[DFT-r2SCAN] K₂₄Ir₈O₃₃ [Cmm2]: volume = 18 Å³/atom